Simulation summary

formula  space group  method  r2SCAN gap without the coupling [eV]
CsLuSe$_{2}$  R-3m  DFT (r2SCAN)  2.11